Computed values

| Crystal | Space group | System | Functional | Remark | Result | measured |
|---|---|---|---|---|---|---|
| hexagonal Pt<sub>4</sub>SiGe | P-6m2, #187 | - | GGA-PBEsol | - | density 16.31 g/cc; average distance from each atom to its closest neighbor 2.534 Å; cell parameter a 4.148 Å; cell length c 6.020 Å; avg. 1NN shell distance (Pt site) 2.806 Å | - |
| delta′-niobium(III) nitride | P6<sub>3</sub>/mmc, #194 | - | GGA-PBEsol | doubtful: it includes the strain energy of another functional's geometry | ΔE<sub>f</sub> -1.3 eV atom⁻¹ | NbN (phase not stated): formation enthalpy = -56.2 kcal/mol (298 K) |
| Sc2V2NiCu | P4/mmm | - | vdW-DF-cx | doubtful: it includes the strain energy of another functional's geometry | ΔE<sub>f</sub> 0.0 eV atom⁻¹ | - |
| cubic cesium cadmium trichloride | Pm-3m, #221 | - | PBEsol+D3 | - | ν<sub>H</sub> 0.295; speed of sound (longitudinal, polycrystalline) 3.934 km/s; polycrystalline shear wave velocity 2.120 km/s; Debye temperature Θ<sub>D</sub> from the average sound velocity 231.9 K | - |
| rhombohedral Ga<sub>4</sub>PAs<sub>2</sub>Sb | R3m, #160 | - | GGA-PBEsol | - | volume per atom 23 Å^3/atom | - |
| tetragonal Ba<sub>2</sub>ZrPbO<sub>6</sub> | P4/mmm, #123 | - | SevenNet-0 (machine-learned potential) | without LO-TO splitting | top zone-centre optical mode 677 1/cm | - |
| tetragonal NaLiCl<sub>2</sub> | P4/mmm, #123 | -4.5% (001) biaxial strain | PET-MAD-S 1.6 (machine-learned potential) | - | E<sub>strain</sub> 21.25 meV per atom; average in-plane stress (tensile positive) -4.335 GPa | - |
| indium(II) sulfide (InS) | - | freestanding sheet | HSE06@PBE | - | ionization potential 6.9 eV | - |
| tetragonal CdZnTe<sub>2</sub> | P-4m2, #115 | +1.2% (110) biaxial strain | r²SCAN | - | computed energy band gap 1.3 eV | - |
| rhombohedral InAlSb<sub>2</sub> | R3m, #160 | external pressure of 1 GPa | MACE-MPA-0 (machine-learned potential) | - | lowest zone-center optical phonon frequency (negative if imaginary) 38.98 1/cm | - |
| MoWO5 | Amm2 | - | PET-OMat-S (machine-learned potential) | - | volume per atom 14 Å^3/atom | - |
| monoclinic ScSbSeTe<sub>2</sub> | P2<sub>1</sub>/m, #11 | - | PBE+D3(BJ) | - | volume per atom 29 Å^3/atom | - |